Simulation summary

Formula, Symmetry, System, Functional, Remark, Result, lab value
Al5 Co1 Cu2 Ni1 Ru1, Amm2, -1.2% [001] uniaxial strain, PET-OMat-S (machine-learned potential), -, V/N 12.6 A^3/atom, -
ordered As2Se0.25S1.25Te1.5, Pm, -, HSE06+D3(BJ), -, calculated bandgap energy 0.74 eV, -
Ga1 O4 V1, I4_1/a, -, DFT-PBEsol, -, ε_s 10.3, -
C7H7NO2S4, P2_1/c, -, MGGAC, -, electron effective mass 3.22 m₀, -
Fe3 Ni2, I4/mmm, -, DFT-PBEsol, -, V/N 10.9 A^3/atom, -
ordered Sr0.25Ca0.75HfSb2, R-3m, at p = 2 GPa, DFT-PBEsol, -, DOS within ~0.4 eV of E_F 0.254 states/eV per atom, -
Cl8 Hg2 K2 Pd1, C2/m, "(100) biaxial strain, ε = +1.5%", sX-LDA, -, calculated min. direct gap 3.409 eV, -
Cd1 Mn1 Pd1 Ti1, Pmmm, -, PET-OMat-S (machine-learned potential), doubtful: it relaxed to a cell whose proportions differ from the given one's by over 8%, Hill-averaged shear modulus G_H 41.14 GPa; Hill Young's modulus E_H 106.7 GPa; Poisson's ratio from the Hill-averaged bulk and shear moduli 0.297; polycrystalline longitudinal sound velocity 4.112 km s⁻¹; aggregate shear-wave velocity V_S 2.208 km s⁻¹; Debye temperature derived from elastic moduli 292.4 K, -
Ag1 Sc1 Zn6, P4/mmm, -, DFT-HSE06, -, calculated bandgap energy 0.00 eV, -
Bi1 Co1 Rh2, I4/mmm, ++− spin pattern, HSE12s, doubtful, energy relative to the state initialized with parallel spins 41.69 meV per Co atom, -
Fe2 Hf1 In1, P4/mmm, -, DFT (LDA), -, DOS within ~0.2 eV of E_F 1.125 states/eV per atom; average Fermi velocity 1.712 10⁵ m/s; spin polarization near the Fermi level -70.34 %; Hill-averaged shear modulus G_H 85.37 GPa; Hill Young's modulus E_H 222.5 GPa; elastic constant C11 298.0 GPa, -
GaAlB2As4, Imm2, -, r²SCAN+D4, doubtful: it includes the strain energy of another functional's geometry, ΔE_f -0.08 eV per atom, -
Co3 Mo2 Ru7, Pm, -, DFT-r2SCAN, -, lattice constant a 4.616 Å; b-axis length 2.699 Å; unit-cell edge length c 12.65 Å; density 11.34 g/cm^3; nearest-neighbor distance averaged over all atoms 2.586 Å; interaxial angle β in the conventional cell 90.20 deg, -
Ga1 Nb2 O8 Sc1, P-1, "(010) biaxial strain, ε = +4.5%", r²SCAN0, -, calculated bandgap energy 5.39 eV, -
MnRu, Pm-3m, on the lattice of MnFe, DFT-HSE06, -, total magnetic moment per atom 1.58 μB per atom, -
ordered In0.75Ga0.25As0.5Sb0.5, Amm2, "(010) biaxial strain, ε = +1%", PET-OMat-S (machine-learned potential), -, V/N 31.9 A^3/atom, -
Ru8 Ta1, I4/mmm, -, MVS, -, DOS within ~0.2 eV of E_F 1.124 states/eV per atom, -
C15 ZrFe2, Fd-3m, "(001) biaxial strain, ε = -1.5%", DFT-PBEsol, -, density 8.258 g/cm^3; nearest-neighbor distance averaged over all atoms 2.551 Å; shortest Fe–neighbor distance in the first coordination shell 2.409 Å; d_max from Fe to its first coordination shell 2.448 Å; out-of-plane strain ε_⊥ for the (001) orientation 1.616 %, unstrained ZrFe2 (Fd-3m): density = 7.7 g/cm³
C1 N4 Nb5, R-3m, at p = 20 GPa, DFT-r2SCAN, -, ΔV/V -5.527 %, -
Ba3 O9 Ti2 Zr1, Amm2, at p = 3 GPa, DFT-PBEsol, doubtful, harmonic mean of the directional hole effective masses 1.329 m₀, -
orthorhombic MoF6, -, -, M05-2X, -, calculated min. direct gap 9.644 eV, -
In2PbZrO6, R3, -, SevenNet-l3i5+D3(BJ) (machine-learned potential), -, min. optical phonon freq. at Γ (imag. as negative) 79.70 1/cm, -
F4 Xe1, I4/m, -, HSE06+D3, -, calculated bandgap energy 5.31 eV, -
Ni6CoSi7, P4/mmm, -1.5% biaxial strain in the (100) plane, DFT-PBEsol, -, DOS within ~0.4 eV of E_F 0.375 states/eV per atom; average in-plane stress (tensile positive) -0.633 GPa, -